crystal  symmetry  functional  result
digallium trisulfide (Ga2S3)  R-3c, no. 167  DFT (r2SCAN)  elastic constant C44 21.39 GPa; Poisson's ratio (Hill average) 0.348; longitudinal speed of sound in a polycrystal 5.727 km/s; transverse speed of sound in a polycrystal 2.764 km/s; elastic Debye temperature 351.8 K
Zn2CaGe2  P4/nmm, no. 129  PET-OMAD-S (machine-learned potential)  elastic constant C44 9.00 GPa
Sn2CuAuPd  P3m1, no. 156  PET-OMAD-S (machine-learned potential)  elastic constant C44 14.32 GPa; Poisson's ratio (Hill average) 0.418; longitudinal speed of sound in a polycrystal 3.453 km/s; transverse speed of sound in a polycrystal 1.298 km/s; elastic Debye temperature 165.4 K
LaThRu6B4  P6/mmm  PET-MAD-S 1.6 (machine-learned potential)  elastic constant C44 97.56 GPa; highest zone-centre vibration of the computed cell 672.1 cm⁻¹; energy of mixing from ThRu3B2 and LaRu3B2 in the P6/mmm structure -5.843 meV/atom; Poisson's ratio (Hill average) 0.273; longitudinal speed of sound in a polycrystal 5.847 km/s; transverse speed of sound in a polycrystal 3.267 km/s